wurtzite Al0.83Sc0.17N with 8.33% Lu on the cation sublattice, stress-free, one quasi-random Al36Sc8Lu4N48 cell / r2SCAN+rVV10 / density: 4.110 g/cm³ / effective polar phonon frequency (perpendicular to c): 619 cm-1 / effective polar phonon frequency (along c): 516 cm-1
t-phase HfO2 (space group P42/nmc) with 12.5 cation% Ce, clamped to the polar phase's (001) plane at +2% biaxial strain, in its own lowest orientation, one quasi-random Hf28Ce4O64 cell / r2SCAN+rVV10 (remark: the tetragonal cell is distorted, and is tetragonal only on average) / density: 9.643 g/cm³ / effective polar phonon frequency: 322 cm-1
Zn/V co-substituted wurtzite AlN with cation-site fractions of 33.3% Zn and 16.7% V, stress-free, one quasi-random Al24Zn16V8N48 cell / r2SCAN+rVV10 / density: 4.370 g/cm³
wurtzite Al0.75Sc0.25N with Y on 12.5% of the cation sites, stress-free, one quasi-random Al30Sc12Y6N48 cell / r2SCAN+rVV10 / density: 3.679 g/cm³ / effective polar phonon frequency (perpendicular to c): 576 cm-1 / effective polar phonon frequency (along c): 454 cm-1
gadolinium and gallium co-doped monoclinic Hf0.5Zr0.5O2 (P21/c) on 3.12% and 3.12% of cation sites respectively, with 1.56% of O sites vacant for charge compensation, stress-free, one quasi-random Hf15Zr15GdGaO63 cell / r2SCAN+rVV10 / density: 7.884 g/cm³ / effective polar phonon frequency: 339 cm-1
AlAu in P21/m, Au randomly substituted for Al, 6.0 per 100 lattice sites, or 12% of the Al sites / DFT-PBEsol (remark: the perfect host distorts too; a cell changed shape, which a film might not allow) / density: 11.9 g/cm³ / volume change from the perfect crystal with as many sites (uncertain by 0.5 points or more): 0.8 %
wurtzite ZnO:Sn with 4.17% cation-site substitution and 4.17% of cation sites vacant for charge compensation, stress-free, one quasi-random Zn44Sn2O48 cell / r2SCAN+rVV10 / density: 5.719 g/cm³ / effective polar phonon frequency (perpendicular to c): 392 cm-1 / effective polar phonon frequency (along c): 326 cm-1
wurtzite AlN with 33.3% Lu on the cation sublattice, (0001) film at 0% biaxial strain, one quasi-random Al32Lu16N48 cell / r2SCAN+rVV10 / density: 6.181 g/cm³ / effective polar phonon frequency (perpendicular to c): 582 cm-1 / effective polar phonon frequency (along c): 484 cm-1